{"formula": "YScZn6", "sg": "P4/mmm", "xc": "PBEsol", "remark": "without LO-TO splitting", "highest-frequency Γ mode without LO–TO splitting [cm-1]": 262}
{"formula": "ZrIrCoAl", "sg": "F-43m", "xc": "HISS", "volume per atom [Å^3/atom]": 15.2}
{"formula": "ZnLaScCd", "sg": "F-43m", "xc": "PET-OMat-S (machine-learned potential)", "lowest q = 0 optical phonon frequency ν_opt (minus sign if imaginary) [cm-1]": 78.87}
{"formula": "HfTlKF₆", "sg": "P312, #149", "xc": "vdW-DF3-opt2", "c33 [GPa]": 20.37, "c44 [GPa]": 8.48, "ν_VRH": 0.337, "isotropic aggregate VP [km s⁻¹]": 2.571, "polycrystalline transverse sound velocity [km s⁻¹]": 1.276, "θD from elastic constants [K]": 158.3}
{"formula": "ZnRhMg", "sg": "Amm2, #38", "xc": "PET-OMAD-S (machine-learned potential)", "remark": "without LO-TO splitting", "highest-frequency Γ mode without LO–TO splitting [cm-1]": 327}
{"formula": "AgKCsF₅", "sg": "Pmmm, #47", "xc": "LDA", "formation energy per atom [eV/atom]": -2.21}
{"formula": "Sn₂ZnBeN₄", "sg": "I4̄, #82", "xc": "PBEsol", "B0 [GPa]": 156}
{"formula": "Cs2RbKCl2F2", "sg": "P2/m", "xc": "r²SCAN", "mean high-frequency relative permittivity": 2.179, "isotropically averaged refractive index n(λ → ∞)": 1.476}
{"formula": "AlZrSr₂O₆", "sg": "Fm3̄m, #225", "xc": "r²SCAN", "density of electronic states g(E) within roughly 0.2 eV on either side of the Fermi level [states/eV per atom]": 0.458}
{"formula": "D03 GaFe₃", "sg": "Fm3̄m, #225", "case": "at 2 GPa", "xc": "PBEsol", "total magnetic moment per atom [μB/atom]": 1.48}
{"formula": "Al₅InAs₃Sb₃", "sg": "P3m1, #156", "xc": "HISS", "calculated Eg (direct) [eV]": 1.450}
{"formula": "Rb2AuAgSe2", "sg": "C2/m", "xc": "r²SCAN", "static dielectric constant ε0": 7.6}